Calculated properties

1. LaSc2Rh in P4/mmm: r²SCAN ε2 at 3 eV excluding the intraband (Drude) term 7.0, ε2 at 5 eV excluding the intraband (Drude) term 7.3
2. NiPtPoO6 in P42nm, tetragonal: r2SCAN+U Vzz(Ni) -0.72 ×10²¹ V/m², EFG asymmetry parameter η at the Ni site 0.72, Ni quadrupolar coupling constant CQ (absolute value) 2.82 MHz, Ni NQR frequency ν_NQR (highest line) 1.52 MHz, Vzz(Po) 9.10 ×10²¹ V/m², EFG asymmetry parameter η at the Po site 0.61
3. TiNiPdSn in F-43m: r²SCAN total DOS at the Fermi energy calculated with SOC 0.58 per eV per atom
4. C4H10N16O8 in P-1, triclinic: r2SCAN+rVV10 minimum H–N interatomic distance 1.01 Å, minimum O–N interatomic distance 1.23 Å, minimum C–N interatomic distance 1.30 Å, N–N nearest-neighbor distance 1.35 Å
5. Pt3In2Ge in Cmcm, orthorhombic: r²SCAN Ge quadrupolar coupling constant CQ (absolute value) 28.0 MHz, Ge NQR frequency ν_NQR (highest line) 4.49 MHz
6. YMoN3 in Cmcm, orthorhombic: r²SCAN average volume of yttrium atoms by Bader partitioning 12.6 Å^3, average volume of molybdenum atoms by Bader partitioning 11.6 Å^3, average volume of nitrogen atoms by Bader partitioning 14.5 Å^3
7. Na3CeSc3Se8 in R-3m, rhombohedral: r2SCAN+rVV10 electron density-of-states effective mass 33 m0, effective density of states in the conduction band at 300 K 4.7e+21 per cm³, gap to the next-higher conduction band 0.18 eV, mh* 1.0 m0, hole density-of-states effective mass 2.4 m0, effective density of states in the valence band at 300 K 9.3e+19 per cm³
8. GaVBr4 in C2/m, monoclinic: r2SCAN+U+rVV10 net spin moment 0.00 μ_B/atom
9. Ca2Pd3PtSb4 in P-4m2, tetragonal: r²SCAN number of electrons in occupied 5p states per Sb atom 3.7, occupied Sb 5p band center relative to the Fermi level -3.61 eV
10. TiPdAuAl in F-43m, cubic: r²SCAN optical absorption per unit volume of a small spherical particle in water between 400 and 700 nm 14 μm²/μm³, optical absorption per unit volume of a small spherical particle in water between 700 and 1350 nm 8.0 μm²/μm³
11. Sr2HoCu2GaO7 in Ima2: r2SCAN+U largest local spin moment inside an atomic sphere, neglecting 4f moments 0.59 Bohr magnetons, average spin splitting in the highest 1 eV of occupied states 0.007 eV, mean spin-splitting energy over the first 1 eV of the unoccupied bands 0.003 eV, stabilization energy of the best altermagnetic state over the best competing magnetic state 0.0 meV per magnetic atom
12. Ni5Rh2Pt5 in C2/m, monoclinic: r²SCAN (remark: metallic, and in good metals electrons carry most of the heat) bulk modulus divided by modulus of rigidity 2.42, P-wave velocity VP 4.88 km s⁻¹, S-wave velocity VS 2.52 km s⁻¹, average speed of sound 2.82 km s⁻¹, Debye temperature 354 K, minimum lattice contribution to the thermal conductivity 0.98 W/mK
13. TiFeCuGa in F-43m: r²SCAN volume per atom 13.1 Å³/atom
14. Nb2RhIrSn2 in Pm, monoclinic: r²SCAN hole effective mass along the b axis 0.51 m0, effective mass of holes in the [10−1] direction 0.52 m0, m* of holes at 26° from the normal to (100) 0.73 m0
15. HfNbAg2Ge4 in P4mm: r²SCAN ε2 at 0.5 eV excluding the intraband (Drude) term 23, ε2 at 0.75 eV excluding the intraband (Drude) term 37, ε2 at 1 eV excluding the intraband (Drude) term 40, ε2 at 1.25 eV excluding the intraband (Drude) term 41, ε2 at 1.5 eV excluding the intraband (Drude) term 34, ε2 at 2 eV excluding the intraband (Drude) term 30
16. CaVO2 in R-3m, rhombohedral: r²SCAN Weiss temperature -808 K
17. CdSO3-II in P21/c: r²SCAN number of electrons in occupied 4d states per Cd atom 10, band center ε_4d − E_VBM of occupied Cd states -6.78 eV, number of electrons in occupied 3p states per S atom 2.1, band center ε_3p − E_VBM of occupied S states -5.15 eV, number of electrons in occupied 2p states per O atom 5.0, band center ε_2p − E_VBM of occupied O states -3.60 eV
18. SrEuBr4 in P2/m, monoclinic: r2SCAN+rVV10 shifted to the HSE06 gap refractive index along a* (λ = 589 nm) 1.73, index of refraction along c at a wavelength of 589 nm 1.77, refractive index nb at 589 nm 1.78
19. LaNi2Si2 in P4/nmm, tetragonal: r²SCAN number of electrons in occupied 5d states per La atom 2.4, occupied La 5d band center relative to the Fermi level -2.89 eV, number of electrons in occupied 4f states per La atom 0.2, occupied La 4f band center relative to the Fermi level -1.99 eV, number of electrons in occupied 3d states per Ni atom 8.8, occupied Ni 3d band center relative to the Fermi level -2.20 eV
20. RbTiSeS2 in P-1, triclinic: r2SCAN+rVV10 ΔE(VB1–VB2) 0.60 eV
21. Eu3UO6 in R-3: r²SCAN ΔHf -3.47 eV/atom
22. La4Ag2Au5 in P2/m, monoclinic: r²SCAN N(EF) 0.67 per eV per atom
23. Ni2Cu3In in P6/mmm, hexagonal: r²SCAN ε2 at 0.5 eV excluding the intraband (Drude) term 65, ε2 at 0.75 eV excluding the intraband (Drude) term 37, ε2 at 1 eV excluding the intraband (Drude) term 38, ε2 at 1.25 eV excluding the intraband (Drude) term 23, ε2 at 1.5 eV excluding the intraband (Drude) term 14, ε2 at 2 eV excluding the intraband (Drude) term 14
24. Hf4W2C3P3 in C2/c, monoclinic: r²SCAN minimum W–C interatomic distance 2.15 Å, minimum Hf–C interatomic distance 2.27 Å, minimum W–P interatomic distance 2.57 Å
25. Ca3Au4Ga4 in Immm, orthorhombic: r²SCAN average volume of calcium atoms by Bader partitioning 13.8 Å^3, average volume of gold atoms by Bader partitioning 29.0 Å^3, average volume of gallium atoms by Bader partitioning 17.4 Å^3
26. MgAu8Sn2 in Immm, orthorhombic: r²SCAN calculated Eg 0.00 eV
27. Fe6GaGe in P4/mmm: r²SCAN ΔHf -0.05 eV/atom
28. orthorhombic YCoO3: r2SCAN+U shifted to the HSE06 gap long-wavelength refractive index 2.34, ε∞ 5.48, 589 nm refractive index 2.47, long-wavelength birefringence 0.045, optical birefringence at 589 nm 0.056, νd 12
29. SrO in Pm-3m: r²SCAN electron effective mass 0.60 m0 [lab value: SrO (Fm-3m): electron mass = 0.77 m_e (polaron, Hall mobility)]
30. C2H4O2 in Pna21, orthorhombic: r2SCAN + spin-orbit coupling hole-band spin splitting 0.00 meV, conduction-band spin splitting 0.00 meV
31. Sr2PtSi2 in C2/m, monoclinic: r²SCAN minimum Pt–Si interatomic distance 2.45 Å, Si–Si nearest-neighbor distance 2.46 Å, minimum Sr–Si interatomic distance 3.16 Å
32. Pu2H5 in I41/amd, tetragonal: r²SCAN minimum Pu–H interatomic distance 2.30 Å, H–H nearest-neighbor distance 2.40 Å